Calculated properties

- rutile TiO2 (P42/mnm), interstitial As, in the growth that favours it most, with chemical potentials relative to the elements of 0 eV for As: r²SCAN with HSE06 band edges (remark: a lower state may be missing; not checked against measurements) formation energy with Fermi level at valence band top (charge +3) -4.74 eV
- cubic ordered In₀.₂₅Al₀.₇₅P (P-43m), Rh(Al) defect, an ordered alloy, in the growth that favours it most, with chemical potentials relative to the elements of -1.3 eV for Rh and -1.03 eV for Al: r²SCAN with HSE06 band edges (remark: an unsure finite-size correction; not checked against measurements) formation energy with Fermi level at valence band top (charge -3) 9.24 eV
- rutile GeO₂, Pdᵢ defect, in the growth that favours it most, with chemical potentials relative to the elements of 0 eV for Pd: r²SCAN with HSE06 band edges (remark: a lower state may be missing; an unsure finite-size correction; not checked against measurements) formation energy with Fermi level at valence band top (charge +4) -0.33 eV, formation energy with Fermi level at valence band top (charge +3) 0.32 eV
- zinc-blende BP (F-43m), Pd(B) defect, in the growth that favours it most, with chemical potentials relative to the elements of -0.52 eV for Pd and -0.48 eV for B: r²SCAN with HSE06 band edges (remark: not checked against measurements) formation energy with Fermi level at valence band top (charge +2) 2.94 eV, formation energy with Fermi level at valence band top (charge +1) 3.09 eV, formation energy with Fermi level at valence band top (charge 0) 3.94 eV, formation energy with Fermi level at valence band top (charge -1) 5.49 eV, formation energy with Fermi level at valence band top (charge -2) 8.08 eV, formation energy with Fermi level in mid gap 3.94 eV
- rock-salt PbS, Br(S) defect, in the growth that favours it most, with chemical potentials relative to the elements of -1.59 eV for Br and -1.34 eV for S: r²SCAN+rVV10 with HSE06 band edges + a hydrogenic model with r²SCAN's band mass (remark: not checked against measurements) formation energy with Fermi level at valence band top (charge 0) 0.45 eV
- tetragonal ordered In₀.₅Al₀.₅P (P-4m2), Hᵢ defect, in the growth that favours it most, with chemical potentials relative to the elements of -0.71 eV for H: r²SCAN with HSE06 band edges (remark: a lower state may be missing; not checked against measurements) formation energy with Fermi level at valence band top (charge +1) 0.85 eV, formation energy with Fermi level at valence band top (charge -1) 3.36 eV, formation energy with Fermi level in mid gap 1.98 eV
- cubic ordered In₀.₂₅Al₀.₇₅As (P-43m), H(As) defect, an ordered alloy, in the growth that favours it most, with chemical potentials relative to the elements of -0.71 eV for H and -0.78 eV for As: r²SCAN with HSE06 band edges (remark: not checked against measurements) formation energy with Fermi level at valence band top (charge +2) 1.80 eV, formation energy with Fermi level at valence band top (charge +1) 2.76 eV, formation energy with Fermi level at valence band top (charge 0) 3.20 eV, formation energy with Fermi level at valence band top (charge -1) 4.72 eV, formation energy with Fermi level at valence band top (charge -2) 6.53 eV, formation energy with Fermi level in mid gap 3.20 eV
- cubic ordered Mg₀.₂₅Zn₀.₇₅Se (P-43m), Au(Zn) defect, an ordered alloy, in the growth that favours it most, with chemical potentials relative to the elements of 0 eV for Au and -1.44 eV for Zn: r²SCAN with HSE06 band edges (remark: not checked against measurements) formation energy with Fermi level at valence band top (charge -1) 2.31 eV, formation energy with Fermi level in mid gap 0.99 eV
- rhombohedral Bi₃SbTe₆ (R-3m), F(Te) defect, an ordered alloy, on the 3a site with 6 Bi neighbours at a mean 3.26 Å, in the growth that favours it most, with chemical potentials relative to the elements of -3.45 eV for F and -0.22 eV for Te: r²SCAN+rVV10 with HSE06 band edges (remark: not checked against measurements) formation energy with Fermi level at valence band top (charge +1) 0.93 eV, formation energy with Fermi level at valence band top (charge 0) 1.57 eV, formation energy with Fermi level at valence band top (charge -1) 2.02 eV, formation energy with Fermi level in mid gap 1.27 eV
- rhombohedral LaAlO3 (R-3c), Er on Al's site, with chemical potentials relative to the elements of 0 eV for Er and 0 eV for Al: r²SCAN with HSE06 band edges + a polaron self-interaction correction (remark: the guest's 4f shell is frozen; not checked against measurements) formation energy with Fermi level at valence band top (charge +1) 1.12 eV
- dysprosium oxide (Dy2O3) (Ia-3, No. 206), substitutional Co impurity at the Dy site, at the 8a Wyckoff position, CN = 6 (O), d_avg = 2.28 Å, growth conditions most favourable for incorporation, Δμ(Co) = -1.86 eV, Δμ(Dy) = -7.83 eV, zero = pure element: r²SCAN with HSE06 band edges (remark: an unsure finite-size correction; the guest's 4f shell is frozen; not checked against measurements) formation energy with Fermi level at valence band top (charge -4) 20.81 eV
- cubic ordered Ga₀.₂₅Al₀.₇₅P (P-43m), Be(Al) defect, an ordered alloy, in the growth that favours it most, with chemical potentials relative to the elements of -0.23 eV for Be and -1.01 eV for Al: r²SCAN with HSE06 band edges + a hydrogenic model with r²SCAN's band mass (remark: not checked against measurements) formation energy with Fermi level at valence band top (charge 0) 1.34 eV
- ordered Hf₀.₅Zr₀.₅O₂ (P2₁), Kᵢ defect, an ordered alloy, in the growth that favours it most, with chemical potentials relative to the elements of -0.03 eV for K: r²SCAN with HSE06 band edges (remark: a lower state may be missing; not checked against measurements) formation energy with Fermi level at valence band top (charge +1) 2.67 eV, formation energy with Fermi level in mid gap 5.52 eV
- ferroelectric LiTaO3 (R3c), Sn on Ta's site, with the pure elements as reservoirs: DFT-HSE06 (remark: a hybrid suits this metal reservoir poorly; not checked against measurements) formation energy with Fermi level at valence band top (charge +1) 6.07 eV
- B-Nb2O5 (C2/c), interstitial W, in the growth that favours it most, with chemical potentials relative to the elements of -0.05 eV for W: r²SCAN with HSE06 band edges (remark: a lower state may be missing; not checked against measurements) formation energy with Fermi level at valence band top (charge +3) -8.56 eV, formation energy with Fermi level at valence band top (charge +2) -5.63 eV, formation energy with Fermi level at valence band top (charge +1) -2.23 eV, formation energy with Fermi level at valence band top (charge 0) 1.13 eV
- monoclinic ordered Sc₀.₁₂₅Al₀.₈₇₅N (Cm), Cd(Sc) defect, an ordered alloy, in the growth that favours it most, with chemical potentials relative to the elements of 0 eV for Cd and -3.33 eV for Sc: r²SCAN with HSE06 band edges (remark: the host itself is unstable; the chemical potentials are unsure; an unsure finite-size correction; not checked against measurements) formation energy with Fermi level at valence band top (charge +3) 3.43 eV
- monoclinic O₃W (P2₁/c), Pdᵢ defect, in the growth that favours it most, with chemical potentials relative to the elements of 0 eV for Pd: r²SCAN with HSE06 band edges (remark: a lower state may be missing; not checked against measurements) formation energy with Fermi level at valence band top (charge +4) -6.40 eV, formation energy with Fermi level at valence band top (charge +3) -4.67 eV, formation energy with Fermi level at valence band top (charge +2) -2.76 eV, formation energy with Fermi level at valence band top (charge +1) -0.45 eV, formation energy with Fermi level at valence band top (charge -2) 8.88 eV
- 2H-MoSe₂ (P6₃/mmc), Ir(Mo) defect, in the growth that favours it most, with chemical potentials relative to the elements of -0.94 eV for Ir and -1.97 eV for Mo: r²SCAN+rVV10 with HSE06 band edges (remark: a lower state may be missing; not checked against measurements) formation energy with Fermi level at valence band top (charge 0) 2.38 eV, formation energy with Fermi level at valence band top (charge -1) 3.48 eV, formation energy with Fermi level in mid gap 2.38 eV
- cubic Sc2O3 (Ia-3), Re on Sc's site, on the 8a site with 6 O neighbours at a mean 2.12 Å, with the pure elements as reservoirs: DFT-HSE06 (remark: a hybrid suits this metal reservoir poorly; not checked against measurements) formation energy with Fermi level at valence band top (charge 0) 7.79 eV, formation energy with Fermi level at valence band top (charge -1) 13.04 eV, formation energy with Fermi level at valence band top (charge -2) 18.46 eV
- orthorhombic ordered Mg₀.₅Zn₀.₅O (Pmc2₁), Ir(Mg) defect, an ordered alloy, with the pure elements as reservoirs: DFT-HSE06 (remark: a hybrid suits this metal reservoir poorly; not checked against measurements) formation energy with Fermi level at valence band top (charge -1) 11.67 eV
- MgZnSe2 (P-4m2), As on Se's site, an ordered alloy, in the growth that favours it most, with chemical potentials relative to the elements of -0.2 eV for As and -1.46 eV for Se: r²SCAN+rVV10 with HSE06 band edges (remark: an unsure finite-size correction; not checked against measurements) formation energy with Fermi level at valence band top (charge +4) 0.77 eV
- zinc-blende GaSb (F-43m), Kᵢ defect, in the growth that favours it most, with chemical potentials relative to the elements of -1.03 eV for K: r²SCAN+rVV10 with HSE06 band edges + a hydrogenic model with r²SCAN's band mass (remark: an unsure finite-size correction; a lower state may be missing; not checked against measurements) formation energy with Fermi level at valence band top (charge 0) 2.62 eV
- alpha-As₂Te₃, Pb(As) defect, on the 4i site with 3 Te neighbours at a mean 2.67 Å, with the pure elements as reservoirs: DFT-HSE06 (remark: not converged with the cell's size; not checked against measurements) formation energy with Fermi level at valence band top (charge +1) -0.37 eV
- tetragonal O₄SnZn₂ (P4₁22), Ta(Zn) defect, on the 4a site with 6 O neighbours at a mean 2.13 Å, in the growth that favours it most, with chemical potentials relative to the elements of -3.92 eV for Ta and -0.48 eV for Zn: r²SCAN with HSE06 band edges (remark: a lower state may be missing; an unsure finite-size correction; not checked against measurements) formation energy with Fermi level at valence band top (charge +3) -6.39 eV, formation energy with Fermi level in mid gap -1.49 eV
- cubic ordered ZnSe₀.₂₅S₀.₇₅ (P-43m), C(Se) defect, an ordered alloy, in the growth that favours it most, with chemical potentials relative to the elements of 0 eV for C and -1.7 eV for Se: r²SCAN with HSE06 band edges (remark: an unsure finite-size correction; not checked against measurements) formation energy with Fermi level at valence band top (charge +4) 3.30 eV
- cubic ordered Mg₀.₇₅Cd₀.₂₅Te (P-43m), Bi(Cd) defect, an ordered alloy, in the growth that favours it most, with chemical potentials relative to the elements of 0 eV for Bi and -0.59 eV for Cd: r²SCAN+rVV10 with HSE06 band edges (remark: an unsure finite-size correction; not checked against measurements) formation energy with Fermi level at valence band top (charge +3) 0.34 eV
- alpha-Sb₂Te₃, Pdᵢ defect, in the growth that favours it most, with chemical potentials relative to the elements of -0.87 eV for Pd: r²SCAN+rVV10 with HSE06 band edges (remark: an unsure finite-size correction; a lower state may be missing; not checked against measurements) formation energy with Fermi level at valence band top (charge 0) 1.10 eV, formation energy with Fermi level in mid gap 1.10 eV
- monoclinic BiSbTe₃ (P2/m), Tiᵢ defect, an ordered alloy, in the growth that favours it most, with chemical potentials relative to the elements of -2.07 eV for Ti: r²SCAN+rVV10 with HSE06 band edges (remark: an unsure finite-size correction; a lower state may be missing; not checked against measurements) formation energy with Fermi level at valence band top (charge +4) 0.85 eV, formation energy with Fermi level at valence band top (charge +3) 0.85 eV, formation energy with Fermi level at valence band top (charge +2) 1.15 eV, formation energy with Fermi level at valence band top (charge +1) 1.75 eV, formation energy with Fermi level at valence band top (charge 0) 2.34 eV, formation energy with Fermi level in mid gap 1.76 eV
- bromellite (BeO), Ptᵢ defect, in the growth that favours it most, with chemical potentials relative to the elements of 0 eV for Pt: r²SCAN with HSE06 band edges (remark: a lower state may be missing; not checked against measurements) formation energy with Fermi level at valence band top (charge +1) 8.31 eV, formation energy with Fermi level at valence band top (charge 0) 11.91 eV, formation energy with Fermi level at valence band top (charge -2) 25.62 eV, formation energy with Fermi level in mid gap 11.91 eV
- rhombohedral FOY (R-3m), Ptᵢ defect, in the growth that favours it most, with chemical potentials relative to the elements of 0 eV for Pt: r²SCAN with HSE06 band edges (remark: a lower state may be missing; an unsure finite-size correction; not checked against measurements) formation energy with Fermi level at valence band top (charge +4) -3.67 eV, formation energy with Fermi level at valence band top (charge +3) -1.99 eV
- cubic La₂O₃, As(La) defect, on the 8a site with 6 O neighbours at a mean 2.45 Å, in the growth that favours it most, with chemical potentials relative to the elements of -0.09 eV for As and -5.16 eV for La: r²SCAN with HSE06 band edges (remark: not checked against measurements) formation energy with Fermi level at valence band top (charge +2) -2.23 eV, formation energy with Fermi level at valence band top (charge +1) 0.35 eV, formation energy with Fermi level at valence band top (charge 0) 1.62 eV, formation energy with Fermi level in mid gap 1.62 eV
- zinc-blende CdTe, H(Te) defect, in the growth that favours it most, with chemical potentials relative to the elements of -0.71 eV for H and -1.03 eV for Te: r²SCAN+rVV10 with HSE06 band edges (remark: an unsure finite-size correction; not checked against measurements) formation energy with Fermi level at valence band top (charge -3) 7.86 eV